Simulation summary

crystal & space group & functional & remark & result & expt. \\
\hline
Zn$_{18}$ScLa$_{17}$Si$_{18}$ & P$\bar{6}$2m & r2SCAN & the magnetic order is undecided & largest local moment 0.08 μ_B; magnetic polarization J 0.02 T; magnitude of the spin polarization at the Fermi level 7 % & - \\
Co$_{2}$PmSi$_{2}$ & I4/mmm & r2SCAN & 4f moments left out & largest local moment 0.68 μ_B; magnetic polarization J 0.00 T; magnitude of the spin polarization at the Fermi level 0.00 %; energy change from FM to the most stable non-FM ordering -12 meV per magnetic atom & - \\
Sc$_{15}$RbO$_{4}$ & P$\bar{6}$m2 & r2SCAN & the magnetic order is undecided & largest local moment 0.49 μ_B; magnetic polarization J 0.23 T; magnitude of the spin polarization at the Fermi level 7 %; energy change from FM to the most stable non-FM ordering 0.0 meV per magnetic atom & - \\
GdLiSi$_{2}$N$_{4}$ & Pca2$_{1}$ & r2SCAN & the magnetic order is undecided & largest local moment 6.91 μ_B; magnetic polarization J 0.00 T; energy change from FM to the most stable non-FM ordering 0.0 meV per magnetic atom & - \\
La$_{7}$Ni$_{8}$AuO$_{32}$ & P1 & r2SCAN+U & - & largest local moment 0.97 μ_B; magnetic polarization J 0.00 T; energy change from FM to the most stable non-FM ordering -5 meV per magnetic atom & - \\
Hf5Au2Zn & P4/nmm & r2SCAN & the magnetic order is undecided & largest local moment 0.32 μ_B; magnetic polarization J 0.04 T; magnitude of the spin polarization at the Fermi level 5 %; energy change from FM to the most stable non-FM ordering -2 meV per magnetic atom & - \\
PtIr$_{2}$Co$_{3}$ & P3m1 & r2SCAN & - & largest local moment 2.19 μ_B; magnetic polarization J 0.00 T; magnitude of the spin polarization at the Fermi level 0.00 %; energy change from FM to the most stable non-FM ordering -13 meV per magnetic atom & - \\
bct triiron boride & - & r2SCAN & - & largest local moment 2.64 μ_B; magnetic polarization J 2.16 T; magnitude of the spin polarization at the Fermi level 33 %; energy change from FM to the most stable non-FM ordering 126 meV per magnetic atom & saturation magnetisation = 1.61 T (tetragonal, 298 K) \\
Ca3V12O29(BO3) & P1 & HSE06 & the magnetic order is undecided & largest local moment 1.48 μ_B & - \\
MnW5Se12 & P-62m & r2SCAN+rVV10 & the magnetic order is undecided & largest local moment 2.39 μ_B; magnetic polarization J 0.03 T; magnitude of the spin polarization at the Fermi level 100 %; energy change from FM to the most stable non-FM ordering 0.7 meV per magnetic atom & - \\
ReTa$_{11}$Lu$_{4}$O$_{36}$ & P1 & r2SCANh & the magnetic order is undecided & largest local moment 0.77 μ_B; magnetic polarization J 0.04 T & - \\
CeTl$_{2}$LiF$_{6}$ & Fm$\bar{3}$m & r2SCAN+U & the magnetic order is undecided & largest local moment 0.92 μ_B; magnetic polarization J 0.07 T; energy change from FM to the most stable non-FM ordering 0.0 meV per magnetic atom & - \\